Simulation summary

formula; symmetry; system; method; remark; result
InSbSe; Cm; -; r²SCAN+rVV10; -; "root-mean-square displacement of indium atoms along a at 298 K 0.125 Å; u_rms(In) along b at 298 K 0.114 Å; root-mean-square displacement of indium along the c axis at 298 K 0.136 Å; root-mean-square displacement of antimony atoms along a at 298 K 0.119 Å; u_rms(Sb) along b at 298 K 0.111 Å; root-mean-square displacement of antimony along the c axis at 298 K 0.119 Å"
orthorhombic IrSr₂Si; Amm2, no. 38; -; r2SCAN meta-GGA; -; "principal EFG component V_zz at the Ir site -18.8 ×10²¹ V/m²; quadrupole asymmetry parameter for iridium 0.14; size of the Ir NMR quadrupolar coupling C_Q 372 MHz; highest nuclear quadrupole resonance frequency of iridium 186 MHz"
hexagonal Zn₃Au₂IrZr₃; P6̄2m, no. 189; 193Ir Mössbauer spectrum; r2SCAN meta-GGA; -; "QS(Ir) 5.67 mm/s; principal EFG component V_zz at the Ir site 36.8 ×10²¹ V/m²; quadrupole asymmetry parameter for iridium 0.00"
Na3Ca2AuO6; C2/m; 197Au Mössbauer spectrum; r2SCAN meta-GGA; -; "QS(Au) -0.30 mm/s; principal EFG component V_zz at the Au site -2.83 ×10²¹ V/m²; quadrupole asymmetry parameter for gold 0.23"
Pd4PtCu3; Pmma; -; r2SCAN meta-GGA; -; "principal EFG component V_zz at the Pt site -2.09 ×10²¹ V/m²; quadrupole asymmetry parameter for platinum 0.67"
rhombohedral TlZr₂P₃O₁₂; R3̄c, no. 167; at 300 K; r2SCAN meta-GGA; -; "lattice thermal conductivity κ_L of an individual 100 nm crystallite along the a axis 1.4 W/mK; κ_L along b in a single 100 nm grain 1.4 W/mK; c-axis lattice thermal conductivity of a single 100 nm grain 1.5 W/mK"
cubic GaPdRuMn; F4̄3m, no. 216; -; r²SCAN + spin-orbit coupling; -; "Mn orbital moment for magnetization along [1 1̄ 1] 0.021 μ_B; Ru orbital moment for magnetization along [1 1̄ 1] 0.040 μ_B; Ga orbital moment for magnetization along [1 1̄ 1] -0.003 μ_B; Mn orbital moment for magnetization along [110] 0.021 μ_B"
trigonal GST-147; -; -; HSE06 + spin-orbit coupling; -; electrical conductivity per relaxation time σ/τ of the undoped material at 900 K 1.9 ×10¹⁸ per Ω m s
Bi2S3; R-3m; -; HSE06 + spin-orbit coupling; -; intrinsic Seebeck coefficient along the c axis at 300 K 175 μV/K
orthorhombic Mn₃CAs; Cmcm, no. 63; -; r²SCAN + spin-orbit coupling; -; "magnetocrystalline anisotropy K 0.013 MJ/m³; magnetocrystalline energy 0.0017 meV per magnetic atom"
titanite-type TaAlCaO₅; -; Si_Al center, in the growth that favours it most; r²SCAN with HSE06 band edges; further charges may be stable; formation energy in the 0 charge state with the Fermi level at the valence band maximum 0.68 eV
monoclinic Ba₃As₁₄(010) with an orthorhombic SnS(100) overlayer; -; -; r²SCAN+rVV10 with HSE06 band edges; this method missed its lab check; E_c(SnS) - E_c(Ba₃As₁₄) 0.17 eV